GGA-PBEsol gives a (100) surface slab of Ta₈Pd (approximately 10 Å thick, with Nb on the outermost Ta sites) an electron work function of 3.77 eV.

HSE06 hybrid DFT predicts that the (110) surface of Sc5FeZn4 (P4/mmm) (4.6 Å film) has an electron work function of 3.36 eV.

vdW-DF2 predicts that the (100) surface plane of tetragonal Fe₈Pt (I4/mmm) (12.8 Å thick film) has an electron work function of 4.50 eV.

OFR2 predicts that a (010) surface slab of Sc₆Au₅Ag (thickness ≈ 7 Å, indexed as {110} in the underlying cubic cell, Li substituted for the outermost Au) has an electron work function of 3.62 eV.

MGGAC gives the (001) surface plane of monoclinic IrBi₂ (C2/m) (5.8 Å thick film) (remark: doubtful: the cells may differ in a second way, such as a distortion that only some of them made, so their differences needn't come from the stated change) an electron work function of 4.32 eV.

HSE06 hybrid DFT predicts that the (100) surface plane of tetragonal TaNb₂Si₂ (P4/mbm) (10.0 Å thick film) has an electron work function of 4.29 eV.

HSE06 hybrid DFT predicts that the (112̄0) surface plane of rhombohedral Ba₂PtNi (R3m) (4.3 Å thick film) (remark: doubtful) has an electron work function of 2.57 eV.

GGA-PBEsol gives the (112̄0) surface plane of rhombohedral La₂PTe (R3m) (4.2 Å thick film) an electron work function of 3.15 eV.